interstitial H near the interface of amorphous Al2O3 on amorphous Si3N4, 2.3 Å into the amorphous Si3N4 from interface 2, bonded to 1 N at charge +1, bonded to 1 Al + 1 Si at charge -1 by HISS (remark: one site in one model; the H stays a proton, with its electrons on the stack's own atoms; its depth differs with its charge; the same calculation in HSE06 missed its lab check) -> Hubbard U of the defect level, U_eff, with q = 0 as the middle charge state -3.78 eV
diamond(100)-(2×1), with one F on each dimer atom, etch step H(g) → H (on its neighbour C), with the surface's C-C parted (the first reaction of H• near the C-C back bond of (*C)2(*CF)CF), 1.01 nm² cell by r2SCAN+rVV10 (remark: this method missed its lab check on barriers; a higher saddle may lie on the way; another bond may react more easily; semilocal DFT tends to lower or remove radicals' barriers) -> reaction barrier with respect to the adsorbed reactant 1.43 eV, transition state energy with respect to the separated reactants 1.39 eV, E$_b$,rev 0.94 eV
zinc-blende GaSb (space group F-43m), Ta on Ga's site, neutral, 2 unpaired electrons by DFT (r2SCAN) -> nearest-neighbor Ta–Sb distance (4 Sb atoms) 2.72 Å, stretching force constant between tantalum and each of its 4 nearest antimony atoms 7.9 eV/Å²
TaN (space group P-62m), Zr migration by the vacancy mechanism, on Ta's site, paired with a vacancy of Ta by DFT (r2SCAN) (remark: this method missed its lab check; may not be converged with the cell's size) -> diffusion activation energy at constant vacancy concentration 3.78 eV
bulk FeCl2 (space group C2/m), etch reaction FeCl2(s) + Hhfac(g) → FeCl(hfac)(g) + HCl(g) by HSE06-D3(BJ)//r2SCAN+rVV10 (remark: only r2SCAN+rVV10 has a lab check's verdict) -> ΔE$_{overall}$ per atom removed 1.99 eV
breaking of the Ta-O bond in a cluster model of Ta$_2$O$_5$, TaO(OH)$_2$-OTaO(OH)$_2$, on reaction with OH⁻ in the aqueous phase, 3 further explicit waters, etchant at 1 mol/L, hydrolysis by B3LYP-D4/C-PCM (remark: this method missed its lab check; the metal has fewer neighbors than in many solids, so may react far more easily than its film; the metal may hold too few waters; ωB97M-V's barriers on metals are below measured ones; forms with a further bridge, which can be much lower, were left out) -> ΔG(lower → upper point) at T = 25 °C using the barrier-determining pair from ωB97M-V 51.8 kJ/mol
hydroxylated wurtzite ZnO(10-10), with 3.0 terminal OH, 3.0 bridging OH and 3.0 H2O per nm², reaction O-H* + Si2Cl6 → O-Si(SiCl3)Cl2* + HCl (first ligand exchange; SiCl3 = trichlorosilyl), 1.34 nm² cell by r2SCAN+rVV10 -> zero-point energy correction to the transition-state energy relative to the separated reactants 0.01 eV, ZPE(separated products) − ZPE(separated reactants) -0.12 eV
dried amorphous SiO2, with strained, exposed Si and 1.4 free OH per nm², reaction O-H* + InMe3 → O-InMe2* + CH4 (first ligand exchange), 1.45 nm² cell by r2SCAN+rVV10 (remark: one patch of a glass that a learned potential made) -> zero-point energy correction to the transition-state energy relative to the separated reactants -0.06 eV, ZPE contribution to ΔE$_{rxn}$ (separated products relative to separated reactants) 0.03 eV
a-In–Ga–Zn–O with cation ratio In:Ga:Zn = 5:1:6, O atom (bonded to 1 In and 2 Zn; 2.89 Å from the defect) at interstitial H (charge +1; as a hydroxyl; nearest metals In at 2.5 Å, In at 2.6 Å, In at 2.7 Å, Ga at 2.7 Å and Zn at 3.0 Å) by DFT (r2SCAN) (remark: not checked against measurements; a learned potential made the glass; without the cell's charged background, about 0.2 eV higher per unit of positive charge; with the core hole its sign may differ) -> initial-state O 1s core-level binding energy shift relative to the O average in the defect-free film -0.52 eV, initial-state O 1s core-level binding energy shift relative to the same atom in the defect-free structure 0.02 eV
bixbyite (Ia-3) In$_2$O$_3$ with a hydroxylated (111) face carrying bridging OH at an areal density of 3.4 nm⁻², O atom (bonded to H and C, and to In of the surface; donating an H bond to O) of intact adsorbed HCOOH, coverage 0.56 per nm² by HSE06 ΔSCF on r2SCAN+rVV10 geometries (remark: at best metastable, as a reacted form is lower) -> O 1s core ionization energy (relative to the vacuum level of the surface with no adsorbate, calibrated using one experimental peak) 536.45 eV, E$_B$(O 1s) − E$_B$(substrate O 1s) 2.63 eV
rearranged bare-surface C54-TiSi$_2$(001) with 5.1 I atoms per nm² adsorbed, 1.57 nm² cell by r2SCAN+rVV10 (remark: a rebuilt layer, which a real surface needn't reach; from a provisional projection) -> ICOHP before modification, averaged over the intact back bonds to the Si and Ti neighbors of surface Ti that goes on to bind 1 added I -1.90 eV, bond-averaged ICOHP after surface treatment for the surviving backbonds to Si and Ti of a surface Ti atom with 1 newly attached I -1.50 eV
cubic Y2O3 (space group Ia-3), Zr on Y's site next to a vacancy of O, charge 0, spin 1/2, on the Y site with 6 O at a mean 2.28 Å, about C1 symmetry, nucleus: Zr with 5 O at 2.08 to 2.32 Å, part of the defect and with the most spin by DD-PBE0 on HSE06 geometries (remark: the isotropic part is numerically unsure by about 3 MHz; the isotropic part lacks core polarization) -> a$_{iso}$(⁹¹Zr) -20.4 MHz
gaseous SiPh, name: phenylsilicon by binary-encounter-Bethe (BEB) theory on G0W0 levels//ωB97X-D3(BJ) (remark: not checked against measurements) -> total electron-impact ionization cross section Q$_{ion}$(50 eV) 17.6 Å², total electron-impact ionization cross section Q$_{ion}$(70 eV) 18.0 Å², total electron-impact ionization cross section Q$_{ion}$(100 eV) 17.1 Å², total electron-impact ionization cross section Q$_{ion}$(200 eV) 13.1 Å², total electron-impact ionization cross section Q$_{ion}$(500 eV) 7.48 Å², total electron-impact ionization cross section Q$_{ion}$(1000 eV) 4.49 Å²
α-alumina, C$_{\mathrm{O}}$-Ge$_{\mathrm{Al}}$ pair, charge +1, C1 symmetry by PBEsol at r2SCAN's lattice -> length of the defect's C-Ge bond 1.857 Å
reaction SiH2Cl2* → SiH2Cl* + Cl* on Si-terminated IrSi(011) (axes b < a < c) precovered with 8.9 Cl per nm², 1.57 nm² cell by r2SCAN+rVV10//rev-vdW-DF2 (remark: the same calculation in rev-vdW-DF2 missed its lab check on clean surfaces' barriers; the layer rearranges into a higher form than its reference, and a lower one may exist) -> activation energy from the adsorbed reactant 0.76 eV, reverse E$_a$ relative to isolated adsorbed products 0.75 eV, transition-state energy relative to the gas-phase reactant 0.38 eV
β-silicon nitride, Ge$_{\mathrm{Si}}$-Hf$_{\mathrm{Si}}$ pair, net spin 0 μB at charge 0 and 1 μB at charge -1 by DFT (r2SCAN) (remark: one charge is never the lowest (negative U); the pair isn't bound at some charges; such values missed their lab check) -> PL band width W(0 K) for hole capture by the -1 state 0.59 eV
reaction Rh(EtCp)(chd)* → Rh(cyclo[C(CHCH3)CHCHCHCH])(chd)* + H* on Rh(100), chd: 1,3-cyclohexadiene by RPBE//rev-vdW-DF2 -> transition-state energy relative to the gas-phase reactant 0.58 eV
monoclinic hafnium oxide (space group No. 14), Ta$_{\mathrm{Hf}}$-H$_{\mathrm{i}}$ pair, charge +1, spin 1/2, about C1 symmetry, nucleus: Ta with 7 O at 2.06 to 2.19 Å and 1 H at 2.35 Å, part of the defect and with the most spin by DD-PBE0 on HSE06 geometries (remark: transition-metal guests' couplings missed their lab check; this charge is never the stable one; much of the isotropic part may be the PAW potential's error; the PAW potential made test molecules' isotropic parts too large; the orbital term is left out, and may be large; the isotropic part lacks core polarization) -> A$_{iso}$(¹⁸¹Ta) -546 MHz
outdiffusion of atomic nitrogen at the silicon/titanium-terminated TiSi(210) surface, axes b < c < a, the most weakly bound atom of an adsorbed layer of 10.3 N atoms/nm² (10 per cell), with the others left on the surface, from its most stable site up to 2.15 Å deep to that on the surface by rev-vdW-DF2 + harmonic transition-state theory (remark: not checked against measurements; the layer reconstructs the surface, and other reconstructions may be lower) -> rate constant at 200 °C expressed as log₁₀(k/s⁻¹) -5.4, rate constant at 300 °C expressed as log₁₀(k/s⁻¹) -2.2, rate constant at 400 °C expressed as log₁₀(k/s⁻¹) 0.0
4H-silicon carbide, S$_{\mathrm{C}}$-Vac$_{\mathrm{Si}}$ pair, 4H polytype, charge -1, C1 but nearly Cs symmetry by DFT (r2SCAN) -> average S–Si bond length over 3 bonds to the defect S 2.173 Å, net μ$_{spin}$ 1 Bohr magnetons
activated complex through which GaF$_3$ and SiCl$_4$ exchange ligands in the gas phase to form GaClF$_2$ and SiCl$_3$F, singlet path by ωB97X-D3(BJ) -> Si···F separation in the nascent bond 1.80 Å, Mayer bond order of the forming Si-F bond 0.68
Sn adatom on Ir(100) by RPBE (remark: the same calculation in r2SCAN+rVV10 missed its lab check on metal adatoms) -> atomic adsorption energy with respect to the isolated atom (negative means binding) -4.937 eV
Sr-Nb co-doped m-HfO$_2$ (P21/c), 3.12 cat% Sr and 6.25 cat% Nb, stress-free, one quasi-random Hf29Nb2SrO64 cell by r2SCAN+rVV10 -> mean atomic charge of Nb from Bader analysis 2.88 e, mean atomic charge of Hf from Bader analysis 2.72 e, mean atomic charge of Sr from Bader analysis 1.58 e, mean atomic charge of O from Bader analysis -1.35 e
monoclinic zirconia (space group No. 14), N$_{\mathrm{O}}$-Ti$_{\mathrm{Zr}}$ pair, charge 0, spin 1/2, on the O site with 3 Zr at a mean 2.09 Å, about C1 symmetry, nucleus: Zr with 6 O at 2.05 to 2.25 Å and 1 N at 2.18 Å, 2.18 Å from the atom with the most spin by PBEsol on HSE06 geometries (remark: not checked against measurements; this charge is never the stable one) -> C$_Q$(⁹¹Zr) -25.5 MHz